DFT results

Compound	Symmetry	Theory	Result	expt.
barium squarate	I4/mcm	HSE06	calculated min. direct gap 4.25 eV	-
zirconium molybdate	C2/c	HSEsol	calculated min. direct gap 4.57 eV; density 4.88 g/cm3; signed distance to the hull of all other phases (positive above) -7 meV/atom	density 4.771 g/cm³ (monoclinic, powder, X-ray density, X-ray diffraction)
pyrochlore bismuth pyrostannate	Fd$\bar{3}$m	HSE06	calculated min. direct gap 4.21 eV	-
InMg$_{2}$AgSe$_{4}$	Pmn2$_{1}$	HSE06	calculated min. direct gap 2.26 eV	-